With DFT (PBE), we obtain for Pr3Ni2Au6Ge3 (Pnnm, #58) a volume per atom of 20.0 Å³ per atom.